Computed values

(01-11) δ-Ni$_2$Al$_3$ surface (P-3m1, #164), spin-unpolarized | DFT (r2SCAN) | work function: 4.42 eV
Pb$_3$TiO$_5$ (P2$_1$, #4) | r2SCANh | formation energy: -1.93 eV/atom